Simulation summary

| formula | space group | system | method | orientationally averaged lattice thermal conductivity κ_lat with grain-boundary scattering (d = 20 nm, T = 300 K, ML potential, BTE) [W m-1 K-1] |
|---|---|---|---|---|
| ZnBeGeS4 | I-4 | temperature: 300, grain: 20 | Boltzmann equation in PET-MAD, on a structure that the potential relaxed and DFT didn't | 2.81 |
| germanium dioxide | #60 | temperature: 300, grain: 20 | Boltzmann equation in PET-MAD, on a structure that the potential relaxed and DFT didn't | 9.37 |
| MgGeTeO6 | #102 | temperature: 300, grain: 20 | Boltzmann equation in PET-MAD, on a structure that the potential relaxed and DFT didn't | 6.39 |
| Sc2CaS4 | #10 | temperature: 300, grain: 20 | Boltzmann equation in PET-MAD, on a structure that the potential relaxed and DFT didn't | 3.36 |
| In2CaN2 | #166 | temperature: 300, grain: 20 | Boltzmann equation in PET-MAD, on a structure that the potential relaxed and DFT didn't | 4.48 |
| Be2ZnSe3 | #115 | temperature: 300, grain: 20 | Boltzmann equation in PET-MAD, on a structure that the potential relaxed and DFT didn't | 4.99 |
| HgCaO2 | #166 | temperature: 300, grain: 20 | Boltzmann equation in PET-MAD, on a structure that the potential relaxed and DFT didn't | 5.23 |
| HfGe2O6 | P42/mnm | temperature: 300, grain: 20 | Boltzmann equation in PET-MAD, on a structure that the potential relaxed and DFT didn't | 5.31 |
| zinc selenide | #216 | temperature: 300, grain: 20 | Boltzmann equation in PET-MAD, on a structure that the potential relaxed and DFT didn't | 4.48 |